1. MgAcSiBr (space group R-3m): vdW-DF2 E_form -1.1 eV/atom
2. Nb2Zn (space group I4/mmm): HSE06 hybrid DFT (remark: doubtful: it includes the strain energy of another functional's geometry) E_form 0.1 eV/atom
3. Pd2GaSi (space group P4/mmm): MS2 (remark: doubtful: it includes the strain energy of another functional's geometry) E_form -0.4 eV/atom
4. In2GaPSb2 (space group I-4m2): PET-OMAD-S (machine-learned potential) E_form -0.1 eV/atom
5. Cs5AgI4 (space group I4/mmm): PET-MAD-S 1.6 (machine-learned potential) E_form -1.5 eV/atom
6. Sc3ZnN (space group P63/m): DFT-LDA (remark: doubtful: it includes the strain energy of another functional's geometry) E_form -1.1 eV/atom
7. Hf2W (space group I4/mmm): rMS-RPBEl E_form 0.1 eV/atom
8. MgTa2O6 (space group C2/m): HSE06 hybrid DFT E_form -2.9 eV/atom
9. BaSI (space group Immm): DFT (PBEsol) E_form -1.8 eV/atom
10. Nb2CdCl6 (space group C2/m): vdW-DF-cx (remark: doubtful: it includes the strain energy of another functional's geometry) E_form -1.2 eV/atom
11. W2Co (space group Cmmm): DFT (PBEsol) E_form 0.2 eV/atom
12. SnGe2O6 (space group P-31m): RPA@r²SCAN E_form -1.9 eV/atom